Simulation summary

[r2SCAN meta-GGA] amorphous InGaZnO4, Zn atom (bonded to 5 O; 2.23 Å from the defect) at interstitial H (charge +1; as a hydroxyl; nearest metals Zn at 2.2 Å, Ga at 2.4 Å, In at 2.7 Å, Ga at 2.8 Å and In at 2.9 Å) (remark: not checked against measurements; a learned potential made the glass; without the cell's charged background, about 0.2 eV higher per unit of positive charge; with the core hole its sign may differ): initial-state Zn 1s binding-energy shift (relative to its element's mean in the defect-free film) = -0.37 eV, initial-state Zn 1s binding-energy shift (relative to the same atom without the defect) = 0.08 eV